{"compound": "aluminium sulphide (Al2S3)", "space_group": "I41/amd", "system": "(001) facet", "method": "r2SCAN+rVV10", "ionization energy [eV]": 5.97}